Sc-Hf-Ag compound ScHfAg4 (P4/mmm, no. 123) by PBEsol -> density of states within about 0.4 eV of the Fermi level 0.408 states/eV per atom
Ti-Ta-Nb compound Ti5Ta2Nb (Fmm2, no. 42) by HSE06 -> density of states within about 0.4 eV of the Fermi level 0.891 states/eV per atom
NbSe4Te4W3 (Pm, no. 6), point defect Nb_Te^{0} (site 2 of 4), 24-atom cell by r2SCAN -> density of states within about 0.4 eV of the Fermi level 0.380 states/eV per atom
Mg-Rh-Ag compound Mg6RhAg (I4/mmm, no. 139), point defect V_Ag^{0}, 72-atom cell by PBEsol -> density of states within about 0.4 eV of the Fermi level 0.352 states/eV per atom
scandium platinum aluminum silicide (Sc2Pt4AlSi3) (P-4m2, no. 115), point defect Ge_Si (8-fold site), 1 in 12 by MS1 -> density of states within about 0.4 eV of the Fermi level 0.495 states/eV per atom
Zr-Pd-Zn-Al compound Zr3Pd3Zn2Al (Amm2, no. 38), point defect Pd_i^{0}, 27-atom cell by TASK -> density of states within about 0.4 eV of the Fermi level 0.511 states/eV per atom
La-Al-Sn compound La4AlSn3 (Pmm2, no. 25) by r²SCAN+SOC -> density of states within about 0.4 eV of the Fermi level 0.790 states/eV per atom
hafnium niobium platinum sulfide (HfNbPtS6) (P3m1, no. 156) by r²SCAN+D3(BJ)-ATM+SOC -> density of states within about 0.4 eV of the Fermi level 0.234 states/eV per atom
Ir-Cu compound IrCu6 (P-1, no. 2) by r²SCAN+rVV10 -> density of states within about 0.4 eV of the Fermi level 0.480 states/eV per atom
CGe3Si (Cm, no. 8), point defect Al_Si (next to 1 C), 7.14% Al by PBEsol -> density of states within about 0.4 eV of the Fermi level 0.088 states/eV per atom
W-Ir-In compound WIr2In (P4/mmm, no. 123), point defect Pb_In, 1 in 8 by PBEsol -> density of states within about 0.4 eV of the Fermi level 0.475 states/eV per atom
Nb-W-Cu-Al compound Nb2WCu2Al4 (Cm, no. 8) by PBEsol -> density of states within about 0.4 eV of the Fermi level 0.621 states/eV per atom
CGe2Si2 (Cm, no. 8) by GFN1-xTB (tight binding) -> density of states within about 0.4 eV of the Fermi level 0.064 states/eV per atom
Mg-Pd-Ag compound MgPd6Ag5 (C2/m, no. 12), point defect V_Ag^{0} (site 1 of 3), 36-atom cell by r²SCAN+D3(BJ) -> density of states within about 0.4 eV of the Fermi level 0.424 states/eV per atom
Ti-W-Zn compound Ti3WZn2 (P4/mmm, no. 123), point defect Au_Zn, 1 in 8 by PBEsol -> density of states within about 0.4 eV of the Fermi level 0.881 states/eV per atom
L21 AlCo2Fe, point defect Ga_Co, 1 in 16 by PBEsol -> density of states within about 0.4 eV of the Fermi level 0.551 states/eV per atom, spin polarisation near the Fermi level -25.54 %, net spin moment of the cell 39.29 μB, largest spin moment on one atom 2.762 μB
corundum-type O3Ti2 (R-3c, no. 167), point defect Mg_Ti, 1 in 16 by HSE06 -> density of states within about 0.4 eV of the Fermi level 0.025 states/eV per atom
Hf2Ti2C3N (R-3m), neutral N vacancy, 32-atom cell by HSE06 -> density of states within about 0.4 eV of the Fermi level 0.173 states/eV per atom
Hf3Co3Ga (Cmcm), Si substituting for Ga, 1 in 6 by WC -> density of states within about 0.4 eV of the Fermi level 0.851 states/eV per atom
LaIrIn4 (Pmma), neutral Ir vacancy, 24-atom cell by r²SCAN+SOC (remark: doubtful: the average over energy may be far from the value at the Fermi level itself, and can even change the other way) -> density of states within about 0.4 eV of the Fermi level 0.387 states/eV per atom
InB4P3Sb2 (Cm) by vdW-DF3-opt2 -> density of states within about 0.4 eV of the Fermi level 0.098 states/eV per atom
Pd2NiTe6 (P-31m), neutral Te vacancy, 27-atom cell by r2SCAN -> density of states within about 0.4 eV of the Fermi level 0.498 states/eV per atom
HfCoIn5 (P4/mmm) by PBEsol -> density of states within about 0.4 eV of the Fermi level 0.479 states/eV per atom
W-Al compound WAl5 (P6_322, no. 182), point defect Cu_W, 1 in 6 by HSE06 -> density of states within about 0.4 eV of the Fermi level 0.226 states/eV per atom
C2N2Nb3Ta (P-6m2, no. 187) by mBEEF -> density of states within about 0.4 eV of the Fermi level 0.375 states/eV per atom
barium tantalum tin oxide (Ba3TaSn2O9) (P4/mmm, no. 123) by r2SCAN -> density of states within about 0.4 eV of the Fermi level 0.103 states/eV per atom
SrCa3Pt (Pm-3m) by r2SCAN -> density of states within about 0.4 eV of the Fermi level 0.652 states/eV per atom
Hf5Sn4 (P63/mcm), Bi substituting for Sn (8-fold site), 1 in 16 by r2SCAN -> density of states within about 0.4 eV of the Fermi level 0.458 states/eV per atom
Y-Zn-Al compound Y3Zn4Al7 (C2/m, no. 12), point defect Mg_Zn (9-fold site), 1 in 12 by r2SCAN -> density of states within about 0.4 eV of the Fermi level 0.337 states/eV per atom
titanium tantalum silicide (TiTa2Si6) (C222, no. 21) by LDA -> density of states within about 0.4 eV of the Fermi level 0.272 states/eV per atom
Sc-Hf-Ir-Rh compound ScHfIrRh (F-43m, no. 216), point defect Hf_Rh^{0}, 32-atom cell by PBEsol -> density of states within about 0.4 eV of the Fermi level 0.710 states/eV per atom
Ir-Cu compound IrCu8 (I4/mmm, no. 139), point defect C_i^{0}, 27-atom cell by PBEsol -> density of states within about 0.4 eV of the Fermi level 0.314 states/eV per atom